Calculated properties

At the GGA-PBEsol level, the (001) Hg2As3I surface in C2/c (thickness t = 16.6 Å) shows an E_vac − E_F of 4.45 eV.

At the LDA level, the (001) orthorhombic TiNiSi surface (thickness t = 10.4 Å) (remark: doubtful: it includes the strain energy of another functional's geometry) shows a surface energy per unit area of 3.13 J/m².

According to GGA-PBEsol, the (100) In3P2Sb surface in I-4m2 (thickness t = 4.3 Å) has an EA of 3.74 eV.

At the r²SCAN level, the (100) SnSi2CGe2 surface in I-4m2 (thickness t = 3.7 Å) (remark: doubtful: it includes the strain energy of another functional's geometry) shows a surface energy per unit area of 0.61 J/m².

According to GGA-PBE, a neutral O vacancy (VO) in ZrSiO4 in F-43m (24 atoms/cell) has a largest host-atom relaxation distance of 0.305 Å.

According to GGA-PBEsol, a (110) film of Al (about 10 Å thick, with Co for the outermost Al) has a nearest-neighbor distance averaged over all atoms of 2.389 Å, a thickness excluding van der Waals radii of 7.382 Å and a distance from a substituted site to the nearest host atom in the film of 2.235 Å.

According to r²SCAN, LiAgPdH2 in Cmcm has a V/N of 10.8 Å3/atom.

At the GGA-PBE level, the (11-20) Si2CGe surface in P3m1 (thickness t = 5.1 Å) shows a DOS within ~0.2 eV of E_F of 0.479 states/eV per atom.

At the GGA-PBE level, Sc incorporated on the Zr sublattice (ScZr) (next to 2 Al, 3 Pb and 6 Zr) in Zr4AlPb in P-6m2 (1-in-24 replacement) (remark: doubtful: it includes the strain energy of another functional's geometry) shows a substitution energy of -0.23 eV.

According to GGA-PBE, P incorporated on the Te sublattice (PTe) in MnNiSeTe in P3m1 (x_P = 11.1%) has a DOS within ~0.4 eV of E_F of 0.585 states/eV per atom, a spin polarisation near the Fermi level of 16.06 %, a total spin magnetic moment of the cell of 27.62 Bohr magnetons and a maximum local spin moment of 3.683 Bohr magnetons.

At the HSE06 level, the (110) surface of thortveitite (Sc2Si2O7) (thickness t = 15.2 Å) shows an ionization potential (IP) of 8.35 eV.

At the GGA-PBEsol level, Li2GaAlO4 in C2/m shows a bulk modulus K of 141 GPa.

According to GGA-PBE, the (0001) D019 WCo3 surface (thickness t = 4.1 Å) has an E_vac − E_F of 4.99 eV.

At the GGA-PBEsol level, the (001) NaCl-type ThN surface (thickness t = 7.7 Å) shows a surface energy per unit area of 1.37 J/m².

At the SevenNet-0 (machine-learned potential) level, a neutral Li vacancy (VLi) (site 1 of 2) in Li2TaNbO6 in R3 (40 atoms per supercell, pure elements as reference) shows an E_f of 4.32 eV.

According to LDA, Hg substituting for In in InGa3As4 in Amm2 (1 in 4) (remark: doubtful: it includes the strain energy of another functional's geometry) has a substitution energy of 1.09 eV.